At the PBEsol level, a (001) film of MoNi₅Pt₆ (film thickness ca. 11 Å, Miller indices {110} in the underlying tetragonal lattice, Co substitution at the outermost Ni positions) shows a D(E) averaged from about 0.2 eV below to about 0.2 eV above EF of 1.222 states/eV per atom, a spin polarization near the Fermi level of -47.73 % and a largest on-site spin moment of 1.901 μ_B.
At the HSE06 level, the (11-20) surface of MgSc2Au4In [R-3m] (9.4 Å film) shows a D(E) averaged from about 0.2 eV below to about 0.2 eV above EF of 0.479 states/eV per atom.
According to r²SCAN+D3(BJ)-ATM, AsSSc₂(11-20) surface [R-3m, No. 166] (5.6 Å thin film) has a D(E) averaged from about 0.2 eV below to about 0.2 eV above EF of 0.388 states/eV per atom.
According to LDA+SOC, CoCu₂Ni₃ [P4mm, No. 99] has a D(E) averaged from about 0.2 eV below to about 0.2 eV above EF of 1.252 states/eV per atom, a largest on-site spin moment of 1.568 μ_B and a maximum absolute site-resolved orbital moment m_orb of 0.081 μ_B.
According to HSE06, GeIn₄S₃(100) surface [I4/mmm, No. 139] (13.9 Å thin film) has a D(E) averaged from about 0.2 eV below to about 0.2 eV above EF of 0.216 states/eV per atom.
According to r²SCAN+SOC, Ir₂SbSnSr(100) surface [P4/nmm, No. 129] (8.8 Å thin film) has a D(E) averaged from about 0.2 eV below to about 0.2 eV above EF of 0.502 states/eV per atom.
According to LDA, LaZn2In [Pmma] has a D(E) averaged from about 0.2 eV below to about 0.2 eV above EF of 0.407 states/eV per atom.
According to HSE06, Fe₂Ir(110) surface [C2/m, No. 12] (10.5 Å thin film) has a D(E) averaged from about 0.2 eV below to about 0.2 eV above EF of 0.391 states/eV per atom, a spin polarization near the Fermi level of -31.79 % and a largest on-site spin moment of 3.469 μ_B.